First-principles data

We ran SevenNet-l3i5 (machine-learned potential) on ordered CdGeP0.5As1.5 (space group C2) and found that its bulk modulus is 55 GPa.
When TiCu2Al (space group P63/mmc) is calculated with PET-OMat-S (machine-learned potential), the bulk modulus is 129 GPa.
We ran PBEsol on HfNb4 (space group C2/m) (constrained to the TiNb4 lattice) and found that its bulk modulus is 194 GPa.
When Fe6PtPdNi2 (space group P4mm) is calculated with PBEsol, the bulk modulus is 204 GPa.